DFT results

crystal	space group	functional	remark	energy of formation [eV/atom]
MnCuPt8	P4/m	HSE06 hybrid DFT	not the ground state; doubtful: it includes the strain energy of another functional's geometry	-0.28
Mg2NiAu	Fm-3m, cubic	DFT-LDA	-	-0.38
BaRhIrSi2	I-4m2, tetragonal	DFT-LDA	-	-0.88
Sc2ZnTiO6	R-3	HSE06 hybrid DFT	-	-3.04
Y4AgAl3	I4/mmm, tetragonal	PET-OMat-S (machine-learned potential)	-	-0.41
Au3Rh	Pm-3m	PET-OMat-S (machine-learned potential)	-	0.13
AlBNSb	Pmm2	MS-B86bl	-	0.05
Nb3RuCN3	Pm, monoclinic	optPBE-vdW	-	-0.70
KBaP	F-43m	DFT (PBEsol)	-	-0.69
Y4Sn2N	I4/mmm, tetragonal	PET-OMAD-S (machine-learned potential)	-	-1.13
Cr4NiGaS8	F-43m, cubic	DFT-LDA	doubtful: it includes the strain energy of another functional's geometry	-0.66
ordered W0.5Mo0.5Si1.75Ge0.25	I4mm, tetragonal	r2SCAN+SOC	-	-0.32
HRhSe2	Pmn2_1, orthorhombic	r2SCAN+D3(BJ)	-	-0.30
SnMoS4	Cm, monoclinic	HSE06 hybrid DFT	doubtful: it includes the strain energy of another functional's geometry	-0.29
PtRu3	Pm-3m, cubic	r2SCAN meta-GGA	-	0.06
Ag2In2GeO6	C2/m, monoclinic	SCAN	-	-1.35
IrPtRu2Ni4Si4	I4mm	TPSS	doubtful: it includes the strain energy of another functional's geometry	-0.53
SrCdSn	P6_3mc, hexagonal	vdW-DF-cx	-	-0.60
PbSnO3	Pnma, orthorhombic	r2SCAN meta-GGA	-	-1.58
BeHg3Te4	P-43m	AM05	-	-0.18
In6P3AsSb2	P3m1, trigonal	r2SCAN meta-GGA	-	-0.28
SrTi2Ir3	P4/mmm	LAK	doubtful: it includes the strain energy of another functional's geometry	-0.77
TiCr3	Immm	DFT-LDA	doubtful: it includes the strain energy of another functional's geometry	0.02
Y3TiN4	Cmmm	r2SCAN+rVV10	doubtful: it includes the strain energy of another functional's geometry	-1.96
Hf2GeN4	P-3m1, trigonal	RPA@r2SCAN	-	-0.76
MnPt5	P4/mmm, tetragonal	HSE06 hybrid DFT	not the ground state	-0.30
PdNiSn2	P4/mmm	PET-OMat-S (machine-learned potential)	-	-0.17
Ba3Sc2Cu2O5Te2	I4/mmm, tetragonal	SevenNet-0 (machine-learned potential)	-	-2.33
EuMn2Sb2	P-3m1, trigonal	SOGGA	not the ground state	-0.15
B7N2P4As	R3m, rhombohedral	OFR2	doubtful: it includes the strain energy of another functional's geometry	-0.24
PTeS	C2/m	PET-OMAD-S (machine-learned potential)	-	-0.01
InSi2	R-3m	DFT-LDA	-	0.21